Simulation summary

We ran r²SCAN+rVV10 on a 2-atom Sb cluster on hydroxylated α-Al2O3(0001), with 15.3 bridging OH per nm² (lowest total energy among the structures sampled, no cluster-surface reaction) (remark: this method missed its lab check; the flat form isn't level) and found that its island binding energy per atom with respect to well-separated adatoms (> 0 if bound) is 1.26 eV, its E_detach (one atom to an isolated adatom) is 2.52 eV and its cluster binding energy per atom with respect to atoms in vacuum (> 0 if bound) is 1.71 eV.